First-principles data

AsS2 in C2, sheet, 1 layer
functional: r2SCAN+D3(BJ)
electron effective mass: 1.16 m_0

Al8Ga3InAs12 in Cm
functional: r2SCAN meta-GGA
remark: doubtful
electron effective mass: 0.33 m_0

Sn2GeN4 in Imma
functional: DFT (PBEsol)
electron effective mass: 0.11 m_0

Mo4S5Se2Te in Pm
functional: rVV10
remark: doubtful
electron effective mass: 0.71 m_0

Ta3Sr2Ba2NaO12 in Fmmm
functional: DFT (PBEsol)
electron effective mass: 0.74 m_0

Zr2HfSiO8 in I-4
functional: N12
electron effective mass: 3.29 m_0

Li2Na2Cs4TeSe3 in Fmm2
functional: DFT-LDA
electron effective mass: 0.23 m_0

Ga6Te2Se3S in Cm, sheet, 1 layer
functional: PBEsol+D3(BJ)
electron effective mass: 0.27 m_0